Computed values

Crystal  Symmetry  Method  Estimated Ce³⁺ 5d→4f emission energy [eV]
Lu4Hf3O12  P-1  an estimate of Ce³⁺'s light (r2SCAN+U ΔSCF and a learned potential's force constants, scaled to measurement)  2.46
9R perovskite barium metasilicate  -  an estimate of Ce³⁺'s light (r2SCAN+U ΔSCF and a learned potential's force constants, scaled to measurement)  3.96